Calculated properties

* TiGeO4 in Cmmm, (100) surface, 9.6 Å film: B3LYP calculated smallest direct gap 3.006 eV